Simulation summary

A C atom (in C12H29N3Ta; bonded to 2 H, N and C; one of 4 alike) of reacted Ta(NtBu)(NEt2)3 (split into C12H29N3Ta (on O and Zr) and C4H10N (on Zr)) on bare, unpassivated (-111) surface of the monoclinic polymorph of ZrO2 (surface coverage 0.56 nm⁻²) was studied in PBEsol ΔSCF on r2SCAN+rVV10 geometries (remark: not checked against measurements; other products may be lower), where its core-level C 1s binding-energy shift (relative to C bonded to 2 H, N and C in gaseous Ta(NtBu)(NEt2)3, a mean over 6 such atoms) equals 0.31 eV.